BaNiSi (space group Cmce, orthorhombic) | DFT-PBEsol | bulk modulus: 61 GPa